Computed values

Ca2CrP3 (P-1, no. 2) was studied in DFT-r2SCAN, where its longest distance from Cr to its first shell of neighbours equals 2.226 Å.